PBEsol run on MgMnRu2 (space group No. 166), under biaxial strain of +3% in the (0001) plane finished: volume = 14 Å³ per atom
HSE06 run on RbNa5As2 (space group Immm), -1% biaxial strain in the (010) plane finished: volume = 31 Å³ per atom
EAM (force field) run on Ti4CuAl (space group No. 123), under biaxial strain of -1.5% in the (110) plane finished: volume = 16 Å³ per atom
PET-OMAD-S (machine-learned potential) run on ZrTa3Sn2 (space group No. 42) finished: volume = 20 Å³ per atom